First-principles data

Compound & Space group & Case & Theory & Result \\
\hline
trigonal ordered Hg$_{0.5}$Zn$_{0.5}$Se$_{0.5}$Te$_{0.5}$ & P3m1 & on the lattice of HgZnSTe & DFT-r2SCAN & mean distance to the nearest neighbour 2.550 Å; mean distance from the Se site to its 4 nearest neighbours 2.528 Å \\
NaBiZr2O6 & P4/mmm & on the lattice of NaBiTi2O6 & DFT-PBEsol & mean distance to the nearest neighbour 2.075 Å; mean distance from the Zr site to its 6 nearest neighbours 1.947 Å \\
monoclinic CsCrP$_{2}$Se$_{7}$ & C2 & +1% uniaxial strain along [100], other dimensions held & DFT-PBE & mean distance to the nearest neighbour 2.399 Å; shortest distance from P to its first shell of neighbours 2.210 Å; longest distance from P to its first shell of neighbours 2.334 Å \\
ordered ZrS$_{1.5}$Se$_{0.5}$ & - & 2D slab & DFT-PBEsol & mean distance to the nearest neighbour 2.562 Å; height between the outermost atoms 3.065 Å; lattice constant a 3.657 Å; lattice constant b 6.332 Å; mean distance from the Zr site to its 6 nearest neighbours 2.580 Å \\